With AM05, we obtain for a sheet of LiAlI4 an EA of 4.00 eV.